formula & system & theory & remark & intrinsic-atomic-orbital (IAO) charge of O (ground state) [e] \\
\hline
a-Al$_{2}$O$_{3}$ on a-In$_{3}$GaZn$_{2}$O$_{8}$ & O atom (bonded to 3 Al at 1.83 to 1.93 Å; 4.7 Å from the defect's centre; 4.0 Å into the amorphous Al2O3 from the interface) at an O vacancy (charge +2; 0.4 Å into the amorphous Al2O3 from the interface) in a stack & HSE06 & one small model of the interface; includes a wider rearrangement of the stack & -0.87 \\
a-ZrO$_{2}$ on a-Al$_{2}$O$_{3}$ & O atom (bonded to 3 Zr at 2.04 to 2.12 Å; 2.3 Å from the defect's centre; 1.5 Å into the amorphous ZrO2 from the interface) at an O vacancy (charge -2; 1.9 Å into the amorphous ZrO2 from the interface) in a stack & HSE06 & one small model of the interface; the atoms were relaxed in a higher electronic state & -0.75 \\
Al$_{2}$O$_{3}$ on (0001) GaN & O atom (bonded to 3 Al at 1.81 to 1.97 Å; 1.6 Å from the defect's centre; 3.4 Å into the amorphous Al2O3 from the interface at the N face (000-1) of GaN) at interstitial H (charge +1; 2.1 Å into the amorphous Al2O3 from the interface at the N face (000-1) of GaN) in a stack & HSE06 & one small model of the interface; the glass has partly ordered; includes a wider rearrangement of the stack & -0.88 \\
a-HfO$_{2}$ on a-In$_{3}$GaZn$_{2}$O$_{8}$ & O atom (bonded to 1 Zn at 1.98 Å and 3 Hf at 2.06 to 2.55 Å; 2.1 Å from the defect's centre; 1.8 Å into the amorphous HfO2 from the interface) at an O vacancy (charge 0; 0.1 Å into the amorphous HfO2 from the interface) in a stack & HSE06 & one small model of the interface & -0.88 \\
a-HfO$_{2}$ on a-SiO$_{2}$ & O atom (bonded to 2 Si at 1.71 to 1.72 Å and 1 Hf at 2.32 Å; 6.2 Å from the defect's centre; 1.4 Å into the amorphous SiO2 from the interface) at interstitial H (charge +1; 1.3 Å into the amorphous HfO2 from the interface) in a stack & HSE06 & one small model of the interface; includes a wider rearrangement of the stack & -0.87 \\
HfO2/SiO2 on Si(001) & O atom (bonded to 3 Hf at 1.99 to 2.19 Å; 2.8 Å from the defect's centre; 2.9 Å into the amorphous HfO2 from the SiO2/HfO2 interface nearest the channel's upper face) at an O vacancy (charge 0; 4.5 Å into the amorphous HfO2 from the SiO2/HfO2 interface nearest the channel's upper face) in a stack & HSE06 & one small model of the interface & -0.77 \\
a-HfO$_{2}$ on a-InGaZn$_{4}$O$_{7}$ & O atom (bonded to 1 Al at 1.82 Å, 1 Ga at 1.89 Å and 1 In at 2.08 Å; bonded to the added Al; 3.3 Å into the amorphous InGaZn4O7 from the interface) at Al on Zn's site with added H (charge +2; 3.6 Å into the amorphous InGaZn4O7 from the interface) in a stack & HSE06 & one small model of the interface & -0.86 \\
a-HfO$_{2}$ on a-Al$_{2}$O$_{3}$ & O atom (bonded to 3 Al at 1.77 to 1.83 Å; 2.4 Å from the defect's centre; 3.8 Å into the amorphous Al2O3 from the interface) at an O vacancy (charge +2; 3.1 Å into the amorphous Al2O3 from the interface) in a stack & HSE06 & one small model of the interface; atoms move off their sites; the defect has rebonded away from its first site & -0.89 \\